{"compound": "C11H9F3RuS", "space_group": "P-1", "method": "r2SCAN+rVV10", "S quadrupolar coupling magnitude [MHz]": 48.4, "highest S NQR frequency [MHz]": 25.8}
{"compound": "Cu3VTe2Se2", "space_group": "Cmm2", "method": "DFT-r2SCAN", "effective electron mass in the a direction [mₑ]": 1.6, "electron effective mass m_e* along the b direction [mₑ]": 2.0, "electron effective mass along the c axis [mₑ]": 2.8}
{"compound": "GeH3SBr3", "space_group": "Pc", "method": "r2SCAN with spin–orbit coupling", "spin splitting ΔE_VB [meV]": 5, "valence-band spin-splitting coefficient α [eV Å]": 0.29, "CB spin splitting [meV]": 6, "conduction-band spin-splitting coefficient α [eV Å]": 0.18}
{"compound": "Cs2Zr(IO3)6", "space_group": "R-3", "method": "DFT-r2SCAN", "modulus of rigidity (G) [GPa]": 19.5, "Young's modulus [GPa]": 46.2, "Poisson's ratio (μ)": 0.18, "density [g cm⁻³]": 4.86, "B [GPa]": 24.0, "universal elastic anisotropy (A_U)": 0.70}